Simulation summary

- Al2BaMgZn2 in P-3m1, In-for-Zn substitution, 1 in every 8 substituted: GGA-PBEsol substitutional energy 0.03 eV
- As4Ga3In in P3m1, Pb-for-In substitution, 1 in every 4 substituted: PET-OMAD-S (machine-learned potential) substitutional energy 1.08 eV
- hcp Al, Pt at a substitutional site, 1 in every 36 substituted: GGA-PBEsol substitutional energy -1.66 eV
- Pb6CdTe7 in I4/mmm, Ga substituting for Pb (site 2 of 3), 1 in 12: r²SCAN substitutional energy 1.14 eV
- CrMgS4Sc in Imma, Hf-for-Sc substitution, 1 in every 4 substituted: GGA-PBEsol substitutional energy 0.98 eV
- Ti5Se4 in I4/m, Mg substituting for Ti (12-fold site), 1 in 15: r2SCAN-L (remark: doubtful: it includes the strain energy of another functional's geometry) substitutional energy 1.15 eV
- Mo2S8TiV in P3m1, Sc-for-Mo substitution (site 1 of 2), 1 in every 6 substituted: DFT-LDA (remark: doubtful: it includes the strain energy of another functional's geometry) substitutional energy 0.24 eV
- HfSe3TeTi in P2_1/m, Nb-for-Ti substitution, 1 in every 4 substituted: GGA-PBEsol (remark: doubtful: it includes the strain energy of another functional's geometry) substitutional energy 1.03 eV
- GeSi in P-6m2, As-for-Ge substitution (site 1 of 3), 1 in every 24 substituted: GGA-PBEsol substitutional energy 0.33 eV
- HgSnBi2 in Fm-3m, Ga substituting for Sn, 1 in 8: r2SCAN+SOC (remark: doubtful) substitutional energy -0.07 eV
- O8W3 in P2/c, Ta-for-W substitution (site 1 of 2), 1 in every 12 substituted: r2SCAN+D3(BJ)-ATM substitutional energy -3.11 eV
- Ti3InN in R-3m, Bi substituting for Ti, 1 in 21: DFT-LDA (remark: doubtful: it includes the strain energy of another functional's geometry) substitutional energy 4.39 eV
- ilmenite-type CuO3V in R-3, Zr-for-Cu substitution, 1 in every 8 substituted: r2SCAN+D3(BJ)-ATM (remark: doubtful: it includes the strain energy of another functional's geometry) substitutional energy -6.16 eV
- N2WZr in P-6m2, Ti-for-Zr substitution, 1 in every 8 substituted: PET-OMat-S (machine-learned potential) substitutional energy -0.23 eV
- CuGaLaMg in F-43m, Pb-for-Mg substitution, 1 in every 8 substituted: r2SCAN+rVV10+SOC substitutional energy 0.12 eV
- BrHIK in Pm, Cl-for-I substitution, 1 in every 8 substituted: r²SCAN substitutional energy -0.79 eV
- L12 Co3Ta in Pm-3m, Mo-for-Ta substitution, 1 in every 8 substituted: MACE-MPA-0 (machine-learned potential) substitutional energy 0.94 eV
- Bi3Sr2 in C2/m, Sn-for-Bi substitution (9-fold site), 1 in every 15 substituted: r²SCAN substitutional energy 0.45 eV
- AgTa8 in I4/mmm, Li-for-Ag substitution, 1 in every 5 substituted: GGA-PBEsol substitutional energy 0.76 eV
- AlN2Sc in C2/m, Ge-for-Al substitution (site 3 of 3), 1 in every 8 substituted: vdW-DF2 (remark: doubtful: it includes the strain energy of another functional's geometry) substitutional energy 4.86 eV
- 4H-SnS2 in P63mc, Re substituting for Sn, 1 in 8: r2SCAN-L (remark: doubtful: it includes the strain energy of another functional's geometry) substitutional energy 0.96 eV
- Ag3La4Sn in I4/mmm, In-for-Sn substitution, 1 in every 4 substituted: HSE substitutional energy 0.61 eV
- pyrite-type PdN2 in Pa-3, Ta substituting for Pd, 1 in 16: vdW-DF3-opt1 (remark: doubtful: it includes the strain energy of another functional's geometry) substitutional energy -0.93 eV
- Hf3TiN4 in C2/m, B substituting for N (site 1 of 5), 1 in 24: GGA-PBEsol substitutional energy 2.39 eV
- Ag2HgSe4Sn in Pmn2_1, Fe-for-Ag substitution, 1 in every 8 substituted: r²SCAN (remark: doubtful) substitutional energy 0.25 eV
- Sn4SbP2 in R-3m, Al substituting for Sn (6-fold site), 1 in 16: r2SCAN+rVV10 (remark: doubtful: it includes the strain energy of another functional's geometry) substitutional energy -0.01 eV
- UO2F2, Se substituting for F in a sheet, 1 in 14: SevenNet-0 (machine-learned potential) substitutional energy 4.76 eV
- CdSe4Te2Zn5 in Cm, Hg-for-Zn substitution (site 5 of 5), 1 in every 15 substituted: DFT-LDA (remark: doubtful: it includes the strain energy of another functional's geometry) substitutional energy 0.90 eV
- LaNiBi in P63/mmc, P substituting for Bi, 1 in 12: r2SCAN+rVV10 substitutional energy -1.53 eV
- PbSi5Ge6 in P3m1, Bi substituting for Ge (site 2 of 6), 1 in 18: SG4 (remark: doubtful: it includes the strain energy of another functional's geometry) substitutional energy 0.97 eV
- CMoNTa in P-3m1, P-for-C substitution, 1 in every 8 substituted: r2SCAN-L (remark: doubtful: it includes the strain energy of another functional's geometry) substitutional energy 0.30 eV
- Ba3NiO4 in R-3c, F substituting for O (next to 6 Ba), 1 in 16: r2SCAN+rVV10 (remark: doubtful: it includes the strain energy of another functional's geometry) substitutional energy -1.59 eV